Simulation summary

r²SCAN run on NbSrB4 [P6/mmm, No. 191] finished: elastic stiffness constant C33 = 360.4 GPa, elastic stiffness constant C44 = 151.4 GPa, ν_VRH = 0.137, polycrystalline longitudinal sound velocity = 8.598 km/s, transverse acoustic velocity v_T in polycrystalline form = 5.576 km/s, elastic Debye temperature θ_D = 814.2 K
r²SCAN run on AlGa4AsP4 [Imm2, No. 44] (remark: doubtful) finished: electron band mass = 0.33 m₀